First-principles data

Within r2SCAN, MnGaSn (I4/mmm) (spins alternating (110) planes) is found to have a net spin moment of 0.00 μB/atom.
Within OFR2, Ta2Fe3Al (P4/mmm) is found to have a net spin moment of 0.17 μB/atom.